Calculations on the gas-phase oxidative addition Rh(acac)(cod) + HI → RhH(acac)(cod)I (acac: acetylacetonate, cod: 1,5-cyclooctadiene) with transition-state theory with Eckart tunneling on r2SCAN-D4//ωB97X-D3(BJ) (remark: the same calculation in ωB97M-V missed its lab check on rates; may be far slower at low pressure) yield a log10 of the rate constant in cm³ molecule⁻¹ s⁻¹ (100 °C, high-pressure limit) of -12.6, a log10 of the rate constant in cm³ molecule⁻¹ s⁻¹ (200 °C, high-pressure limit) of -13.0, a log10 of the rate constant in cm³ molecule⁻¹ s⁻¹ (300 °C, high-pressure limit) of -13.2 and a log10 of the rate constant in cm³ molecule⁻¹ s⁻¹ (400 °C, high-pressure limit) of -13.3.
Calculations on Pt-doped stepped Ru(10-15) (one substitutional dopant in the top plane) with rev-vdW-DF2 yield a height of Pt above the clean surface's top atoms of 0.11 Å, a displacement of Pt from the lattice site of 0.11 Å, a distance from Pt to the nearest Ru of 2.62 Å, a Bader charge of Pt of -0.49 e and a largest displacement of a host atom of 0.06 Å.
With r2SCAN meta-GGA, we obtain for an In atom (neighbours O at 2.03, 2.11, 2.15, 2.27, 2.44 and 2.52 Å; nearest metal Zn at 3.27 Å; 2.04 Å from the defect) at an O vacancy (charge +2; the missing O was bonded to 3 In and 2 Zn; nearest metals In at 2.0 Å, In at 2.4 Å, Zn at 2.5 Å, Zn at 2.7 Å and In at 2.7 Å) in amorphous In-Zn oxide (In:Zn = 1:1) (remark: not checked against measurements; a learned potential made the glass; without the cell's charged background, about 0.2 eV higher per unit of positive charge; with the core hole its sign may differ) an initial-state In 1s binding-energy shift (relative to its element's mean in the defect-free film) of 0.26 eV and an initial-state In 1s binding-energy shift (relative to the same atom without the defect) of 0.39 eV.
With ωB97M-V/SMD//B3LYP-D4, we obtain for aqueous In-O scission with HBr as the etching species (In(OH)2(H2O)-OIn(OH)2(H2O) cluster for In2O3) (3 further explicit waters, etchant at 1 mol/L, its parts already together, a path on which the metal first binds the new group) (remark: this method missed its lab check; a structure keeps a stray imaginary mode; includes the metal's uptake of water; the metal may hold too few waters; forms with a further bridge, which can be much lower, were left out) an electronic energy of the intermediate relative to the separated reactants (with the bond whole and a new group other than water on the metal) of -187.4 kJ/mol.
With scalar-relativistic Hartree-Fock, we obtain for an isolated Y⁰–Ru⁰ atom pair (lowest electronic state found, spin-unrestricted) (remark: unlike r2SCAN's) a net number of unpaired spins (0.4 Å apart) of 3, a net number of unpaired spins (0.45 Å apart) of 1 and a net number of unpaired spins (0.5 Å apart) of 3.
With r2SCAN meta-GGA, we obtain for gallium arsenide in F-43m, no. 216 (in tension along [111], other stresses relaxed) a strain energy (at 15% tensile strain) of 172.6 meV/atom and a strain energy (at 17.5% tensile strain) of 217.5 meV/atom.
With LAK ΔSCF on r2SCAN geometries, we obtain for a Mo atom (bonded to 10 Mo at 2.58 to 3.21 Å and 2 Hf at 3.18 to 3.65 Å; 2.0 Å from the defect's centre; in the electrode's outer plane) at an O vacancy (1.9 Å into the monoclinic HfO2(010) from the electrode's outer plane) in a stack of monoclinic HfO2(010) film with Mo(110) top and bottom electrodes and 5.6 × 10¹⁴ cm⁻² of extra oxygen (remark: atoms' shifts narrowly missed their lab check; one small model of the interface) a core-level Mo 3d binding-energy shift (relative to the same atom without the defect) of -0.30 eV.
Calculations on the reaction W(NH2)(g) → W(g) + NH2(g) with B2GP-PLYP-D3(BJ)//ωB97X-D3(BJ) (remark: not checked against measurements; includes a large, rough spin-orbit shift; a ground state's spin is unsure) yield a bond dissociation energy at 0 K of 3.96 eV.
With r2SCAN + Boltzmann transport with a constant mean free path, we obtain for ZrCuSi2 in P4/nmm, no. 129 (r2SCAN structure) (remark: not checked against measurements) a transverse orbital magnetoresistance Δρ/ρ (averaged over three axes, with field times mean free path at 100 T nm) of 2.2 %, a transverse orbital magnetoresistance Δρ/ρ (averaged over three axes, with field times mean free path at 1000 T nm) of 51 %, a longitudinal orbital magnetoresistance Δρ/ρ (averaged over three axes, with field times mean free path at 100 T nm) of 1.1 % and a longitudinal orbital magnetoresistance Δρ/ρ (averaged over three axes, with field times mean free path at 1000 T nm) of 17 %.
Calculations on (Pb, Ta) co-doped anatase TiO2 (1 Pb_Ti + 2 Ta_Ti in 8 f.u.) (lowest arrangement found, stress-free, space group P2, the ideal anatase cell's axes a ≤ b, single domain at 0 K and fixed strain) with r2SCAN+rVV10 with PBEsol's Born charges and ε∞ (remark: this method missed its lab check; functionals disagree on how polar it is) yield a lowest principal static permittivity of 22.6, a middle principal static permittivity of 36.8 and a highest principal static permittivity of 45.1.
With HSE06 on r2SCAN geometries, we obtain for a Ga atom (bonded to 6 O; 3.90 Å from the defect) at an O vacancy holding one H (charge -1; as H on metal; the missing O was bonded to 1 In, 1 Ga and 1 Zn; nearest metals In at 1.5 Å, Ga at 1.6 Å, Ga at 2.6 Å, Ga at 3.5 Å and Ga at 3.6 Å) in a-InGaZnO4 (remark: such values missed their lab check; a learned potential made the glass; the structure isn't a minimum in HSE06; metals trap two of the electrons, and in HSE06 such forms are almost never as stable as charge +1) a quadrupole coupling C_Q of ⁷¹Ga of 12.1 MHz.
With ωB97M-V/SMD//B3LYP-D4, we obtain for the second intermediate in the aqueous oxidation of the Ge-Si bond of Ge(OSiH3)(SiH3)2-SiH3 (a cluster model of SiGe under its native oxide) by H2O2 (3 further explicit waters, etchant at 1 mol/L, multistep oxidation; at this point: with the bond broken and nothing in its place) an intrinsic atomic orbital charge on the central Ge of -0.04 e and an intrinsic atomic orbital charge on the leaving Si of 1.02 e.
Calculations on Al-substituted Si site in an a-SiO2 stack with W(110) electrodes on both sides and 1.8 more O per square nanometre (3.0 Å from the electrode's outer plane at interface 1, in the amorphous SiO2, at a site bonded to 4 O, 8.8×10¹³ per cm²) with HSE06 hybrid DFT (remark: one site in one model; includes another atom's leaving its site; includes a wider rearrangement of the stack; another form of the defect shifts it differently; only its sign was checked against measurements) yield a shift of the electron barrier (positive if the effective work function rises) of 0.40 eV.
Calculations on the coincidence interface of tetragonal WSi2(110) with N-terminated TiN(111) (matched at 4:9 surface cells, rotated by 0.2°, TiN strained by 1.2% and 0.4%) with r2SCAN+rVV10 (remark: the same calculation in r2SCAN missed its lab check; an idealized interface; a lower structure may exist) yield a work of adhesion of 3.05 J/m² and a work of separation (each face keeping its interfacial atoms) of 3.78 J/m².
With PBEsol on r2SCAN+rVV10 geometries, we obtain for a free-standing (001) film of 3 cation layers cut from tetragonal (P42/nmc) HfO2 (indexed on a 3.6 × 3.6 × 5.2 Å cell, bare, held to its symmetry) (remark: not checked against measurements; keeps its phase only while its symmetry is held) a surface energy (mean of both faces) of 1.40 J/m2, an energy relative to the bulk monoclinic (P21/c) phase of 873.9 meV per cation and a magnitude of the difference between its faces' vacuum levels of 0.00 eV.
With ωB97M-V//r2SCAN+rVV10, we obtain for the reaction Co* + 2 Cl* + 2 pyridine(g) → Co vacancy + CoCl2(py)2(g) (py = pyridine) at a top Co atom (originally bonded to 5 Cl) on CoCl2(10-14) (1.49 nm² cell) (remark: not checked against measurements) an overall reaction energy per atom removed of 0.53 eV.
With ωB97X-D3(BJ), we obtain for the transition state for gas-phase addition of SiH2Cl2 to MoO2Cl2 to form MoO(SiH2ClO)Cl3 (singlet path) a magnitude of the imaginary frequency of 169 cm-1 and a total Hirshfeld charge on the first reactant's atoms of 0.04 e.
Calculations on an O atom (bonded to 1 In and 3 Zn; 3.49 Å from the defect) (the higher in coupling of 2 such) at an O vacancy holding one H (charge -1; as H on metal; the missing O was bonded to 2 In and 2 Zn; nearest metals Zn at 1.8 Å, In at 2.0 Å, Zn at 2.3 Å, In at 2.7 Å and In at 3.7 Å) in amorphous In-Ga-Zn oxide (In:Ga:Zn = 5:1:6) with HSE06 on r2SCAN geometries (remark: such values missed their lab check; a learned potential made the glass; it may ionize in a larger cell; metals trap two of the electrons, and in HSE06 such forms are almost never as stable as charge +1) yield a quadrupole coupling C_Q of ¹⁷O of 3.18 MHz.
With PBEsol ΔSCF on r2SCAN+rVV10 geometries, we obtain for an O atom (bonded to 2 Al and Ni of the surface) of reacted N2O (split into N2 (on Ni) and O (on Al and Ni)) on clean NiAl(110) slab (coverage 1.08 per nm²) (remark: not checked against measurements; other products may be lower) a core-level O 1s binding-energy shift (relative to O bonded to N in gaseous N2O, after adding the adsorbate-free surface's work function) of -7.02 eV.
Calculations on (La, Al) co-substituted perovskite SrTiO3 (1 La on Sr sites and 1 Al on Ti sites per 4 formula units) (lowest arrangement found, (001) film at 0% biaxial strain, space group P1, pseudocubic axes a ≤ b) with DFT-LDA (remark: the same calculation in PBEsol on the r2SCAN+rVV10 structure missed its lab check; for one orientation of the dopants) yield an optical permittivity along a of 5.63, an optical permittivity along b of 5.76 and an optical permittivity along c of 5.72.
Calculations on the aqueous equilibrium [Mn(H2O)6]²⁺ ⇌ [Mn(OH)(H2O)5]⁺ + H⁺ with r2SCAN-D4/SMD//B3LYP-D4 with 12 explicit outer waters (remark: the same calculation in ωB97M-V/SMD missed its lab check; the method's mean absolute error on like measurements is 2.6 log units) yield a pKa at 25 °C of 5.0.
With RPBE//rev-vdW-DF2, we obtain for dissociation of adsorbed cyclo[C(CH2CH3)CH2CH2CH2CH] into cyclo[C(CH2CH3)CH2CH2CHCH]* and H* on Co(0001) (remark: the reactant is unbound in this method, so this means little) an activation barrier from the adsorbed reactant of 0.40 eV.
Calculations on a Ga atom (neighbours O at 1.82, 1.83, 1.87 and 1.91 Å; nearest metal Zn at 3.02 Å; 5.03 Å from the defect) at an O vacancy (charge +1; the missing O was bonded to 1 Ga and 2 Zn; nearest metals Ga at 1.7 Å, Zn at 1.9 Å, Zn at 2.3 Å, Ga at 3.0 Å and Ga at 3.5 Å) in amorphous Ga-Zn oxide (Ga:Zn = 1:2) with LAK on r2SCAN geometries (remark: not checked against measurements; a learned potential made the glass; the isotropic part lacks core polarization; this form is never the stable one in HSE06) yield an isotropic ⁶⁹Ga hyperfine coupling of 39.1 MHz, a principal ⁶⁹Ga hyperfine value (smallest in size) of 37.2 MHz, a principal ⁶⁹Ga hyperfine value (middle in size) of 37.3 MHz and a principal ⁶⁹Ga hyperfine value (largest in size) of 42.7 MHz.
With rev-vdW-DF2, we obtain for the reaction Mo((CH3)3CN)2(N(CH3)2)2* → Mo(CH3C(CH2)(CH3)N)((CH3)3CN)(N(CH3)2)2* + H* on Si-terminated hexagonal MoSi2(10-11) (remark: this method puts whole depositions too far uphill) a reaction energy (each species adsorbed separately) of -0.61 eV.
With r2SCAN+rVV10 on rev-vdW-DF2 geometries, we obtain for an ordered monolayer of the sulfonic acid C8H18O3S (R-SO3H → RSO3* + H*, R = octyl, H* on a surface anion) on bare anatase TiO2(101) (2.58 molecules per nm², 1 per cell) (remark: this kind of calculation missed its lab check; such changes were mostly too negative) a change in work function on coating (the step in the vacuum level, with no band bending) of -0.15 eV.
With HSE06+rVV10 on r2SCAN+rVV10 geometries, we obtain for Fe adatom on a free-standing 1T-PtS2 monolayer with a nearest-neighbour S divacancy across the layer, one vacancy in the top and one in the bottom face (remark: not checked against measurements; the empty opening is metastable; leaving the opening costs more) a barrier to pass through the sheet from where it lands of 1.04 eV.
With B3LYP-D4/C-PCM, we obtain for the aqueous cleavage of the Si-F bond of Si(OSiH3)2(OH)-F (a cluster model of fluorinated SiO2) by acid hydrolysis with H3O⁺ (3 further explicit waters, etchant at 1 mol/L, associative path) (remark: this method missed its lab check; probably too high, as the hydronium must stay beside the bond) a Gibbs energy rise at 25 °C (between the two points that set ωB97M-V's barrier) of 99.0 kJ/mol.
With LC-ωPBE-D3(BJ)/SMD//B3LYP-D4, we obtain for Si-O bond breaking by HF(aq) plus H3O⁺(aq) in SiO2 modeled as a Si(OSiH3)2(OH)-OH cluster (3 further explicit waters, etchant at 1 mol/L, its parts already together, an alternative to the lowest path found, associative path) (remark: this method missed its lab check) a Gibbs energy barrier at 25 °C (largest rise from the reactants or any minimum reached first) of 74.6 kJ/mol.
Calculations on Cl_i in c-boron phosphide with G0W0@r2SCAN + r2SCAN relaxation energies (remark: a lower state may be missing; not converged with the cell's size; not checked against measurements) yield a transition level above valence band (+1/0) of 1.52 eV.
With B2GP-PLYP-D3(BJ)//ωB97X-D3(BJ), we obtain for gaseous SnH(OH)3 (name: hydridotrihydroxotin) (remark: not checked against measurements) a vertical ionization energy of 11.15 eV, an adiabatic ionization energy of 10.41 eV, an adiabatic electron affinity of 0.57 eV and an anion vertical detachment energy of 2.10 eV.
With B2GP-PLYP-D3(BJ)//ωB97X-D3(BJ), we obtain for gaseous W(OMe)4 (name: tetramethoxotungsten) (remark: not checked against measurements) a vertical ionization energy of 6.62 eV, an adiabatic ionization energy of 5.98 eV, an adiabatic electron affinity of 0.16 eV and an anion vertical detachment energy of 1.08 eV.
Calculations on In_4 on TiN(111) with the next N plane completely substituted by O (lowest heaped or upright form) with r2SCAN+rVV10 (remark: an idealized termination) yield a shortest In-In distance within the cluster of 3.15 Å, a shortest distance to a surface O atom of 2.23 Å, a net Bader charge on the cluster of 2.86 e, a net Hirshfeld spin moment on the cluster of 0.0 μB and an adhesion energy against the free cluster frozen in this shape (positive if bound) of 4.64 eV.